DFT results

Q: What does DFT-PBEsol give for TaRuO4 [Cmmm] (on the lattice of TaNbO4)?
A: The density of states within about 0.2 eV of the Fermi energy is 0.587 states/eV per atom.

Task: estimate the DFT-PBEsol result for ZrRuBi [P$\bar{6}$2m, No. 189] (at 2 GPa).
Answer: density of states within about 0.2 eV of the Fermi energy 0.667 states/eV per atom

Q: What does DFT-PBEsol give for Mg2GeZnS4 [P4mm, no. 99] (+4.5% shear strain between [100] and [001])?
A: The density of states within about 0.2 eV of the Fermi energy is 0.051 states/eV per atom, the energy difference ΔE with respect to the unstrained lattice is 4.742 meV/atom and the shear stress is 1.937 GPa.

Q: What does PBE+D3(BJ) give for Ti2P2As3I3 [Cm]?
A: The density of states within about 0.2 eV of the Fermi energy is 0.414 states/eV per atom.

Task: estimate the DFT (LDA) result for Li2FeTe2 [P-4m2] (-0.5% biaxial strain in the (001) plane) (remark: not the ground state).
Answer: density of states within about 0.2 eV of the Fermi energy 0.962 states/eV per atom, spin polarization near the Fermi level -97.05 % and largest atomic spin magnetic moment 3.146 Bohr magnetons

Task: estimate the DFT-PBE result for TiVO4 [I-4m2] (+4.5% shear strain between [110] and [001]).
Answer: density of states within about 0.2 eV of the Fermi energy 0.544 states/eV per atom, spin polarization near the Fermi level 95.87 %, largest atomic spin magnetic moment 0.775 Bohr magnetons, energy difference ΔE with respect to the unstrained lattice 3.597 meV/atom and shear stress 2.289 GPa

Q: What does DFT-PBE give for rock-salt YS [Fm$\bar{3}$m, No. 225]?
A: The density of states within about 0.2 eV of the Fermi energy is 0.460 states/eV per atom and the mean carrier speed at the Fermi energy is 8.636 10⁵ m/s.

Q: What does WC give for Sr2RuTaO6 [P4/mmm] (+1.6% biaxial strain in the (001) plane)?
A: The density of states within about 0.2 eV of the Fermi energy is 0.294 states/eV per atom, the spin polarization near the Fermi level is -32.66 % and the largest atomic spin magnetic moment is 0.766 Bohr magnetons.